{"formula": "the reaction cyclo[BBB]* → BBB* on Ru(10-15)", "xc": "harmonic transition-state theory on RPBE//rev-vdW-DF2", "log10 of the forward rate coefficient in s⁻¹ at 200 °C": 10.7, "log10 of the forward rate coefficient in s⁻¹ at 300 °C": 11.2, "log10 of the forward rate coefficient in s⁻¹ at 400 °C": 11.5, "log10(k_−1/s⁻¹), reverse step, T = 300 °C": 4.1}
{"formula": "the reaction MoCp(CO)* → Mo(Cp)* + CO* on Mo(321)", "xc": "harmonic transition-state theory on optB88-vdW//rev-vdW-DF2", "remark": "the same calculation in rev-vdW-DF2 missed its lab check on barriers; the barrier may be far too high, as the path may not begin at the reactant's lowest pose", "log10 of the forward rate coefficient in s⁻¹ at 200 °C": 4.2, "log10 of the forward rate coefficient in s⁻¹ at 300 °C": 5.6, "log10 of the forward rate coefficient in s⁻¹ at 400 °C": 6.7, "log10 of the site-normalized backward rate constant in s⁻¹ at unit coverages, 300 °C": 10.2}
{"formula": "surface reaction of acac ligands with adsorbed HCOOH to adsorbed Hacac and HCOO on Rh(211)", "case": "Hacac: acetylacetone (enol), acac: acetylacetonate", "xc": "harmonic transition-state theory on rev-vdW-DF2", "remark": "this method missed its lab check on barriers; the saddle has no imaginary mode on a rigid slab; the barrier may be too low, as DFT didn't follow the whole path; the saddle is mainly another motion than the bond's breaking", "log10(kf/s⁻¹) at 200 °C, per site at unit coverages": 9.9, "log10(kf/s⁻¹) at 300 °C, per site at unit coverages": 10.1, "log10(kf/s⁻¹) at 400 °C, per site at unit coverages": 10.3, "log10 of the site-normalized backward rate constant in s⁻¹ at unit coverages, 300 °C": 6.2}
{"formula": "reaction Ir(Me-amd)* → Ir* + Me-amd* on Ir(111)", "case": "Me-amd: N,N'-dimethylacetamidinate", "xc": "harmonic transition-state theory on RPBE//rev-vdW-DF2", "log10 of the forward rate coefficient in s⁻¹ at 200 °C": -2.4, "log10 of the forward rate coefficient in s⁻¹ at 300 °C": -0.1, "log10 of the forward rate coefficient in s⁻¹ at 400 °C": 1.6, "log10 of the site-normalized backward rate constant in s⁻¹ at unit coverages, 300 °C": 8.6}
{"formula": "SiHCl2* ⟶ SiHCl* + Cl* at the Si-terminated (011) facet of IrSi (lattice constants b < a < c)", "xc": "harmonic transition-state theory on optB88-vdW//rev-vdW-DF2", "remark": "the same calculation in rev-vdW-DF2 missed its lab check on barriers", "log10 of the forward rate coefficient in s⁻¹ at 200 °C": 12.0, "log10 of the forward rate coefficient in s⁻¹ at 300 °C": 12.2, "log10 of the forward rate coefficient in s⁻¹ at 400 °C": 12.2, "log10 of the site-normalized backward rate constant in s⁻¹ at unit coverages, 300 °C": 8.3}
{"formula": "MoO2I2(ads) → MoO2I(ads) + I(ads) on hexagonal MoSi2(10-11) (Si termination)", "xc": "harmonic transition-state theory on r2SCAN+rVV10//rev-vdW-DF2", "remark": "the same calculation in rev-vdW-DF2 missed its lab check on barriers; it probably has a faster way to split", "log10 of the forward rate coefficient in s⁻¹ at 200 °C": 12.0, "log10 of the forward rate coefficient in s⁻¹ at 300 °C": 12.0, "log10 of the forward rate coefficient in s⁻¹ at 400 °C": 12.1, "log₁₀ of the surface reaction probability per collision from the gas phase at 300 °C": 0.0}